First-principles data

formula  space group  case  method  remark  result  experiment
C40 tantalum disilicide  -  (21-31) slab  r2SCAN meta-GGA  -  surface energy 2.3 J/m²  -
monoclinic MgHg2Te3  Cc, monoclinic  (33-1) slab  r²SCAN+rVV10  -  surface energy 0.3 J/m²  -
tetragonal PrCu2Ge2  I4/mmm, tetragonal  -  r2SCAN meta-GGA  -  energy of formation -0.6 eV per atom  -
MgCdO2  R-3m  interstitial Br  r2SCAN meta-GGA  with one O atom pushed out of its site, with the framework broken  binding energy of one added Br atom -6.77 eV  -
Cu15CdGa4  P4/mmm  -  r2SCAN meta-GGA  -  bulk modulus 144 GPa  -
forsterite (dimagnesium silicate)  -  -  r²SCANh  -  computed least direct gap 6.62 eV; density 3.26 g/cm³; energy above competing phases -27 meV/atom  band gap = 8.8 eV (forsterite, olivine, approximate), density = 3.27 g/cm³ (olivine)
Rb6PdGe2  R-3m  -  r2SCAN meta-GGA  -  volume 41 Å³ per atom  -
Heusler ScAu2In  -  compare: mixture  RPBE against the same mixture relaxed again  -  energy in RPBE above the mixture of its competing phases 11 meV per atom  -